DFT results

formula  symmetry  case  functional  remark  highest Γ-point phonon frequency [cm-1]
Ca2MgBiAs  Cmc21  -  r2SCAN  without LO-TO splitting  283
MoPtAl2  P4/mmm  (001) biaxial strain, ε∥ = -3%, ε⊥ = 0  PET-MAD-S 1.6 (machine-learned potential)  without LO-TO splitting  418